Computed values

## MgMnCr2Se6 (space group R3)
r2SCAN results
elastic constant C11: 124 GPa
elastic constant C12: 46.2 GPa
elastic constant C13: 52.7 GPa
elastic constant C33: 109 GPa
elastic constant C44: 44.9 GPa
elastic constant C14: -5.9 GPa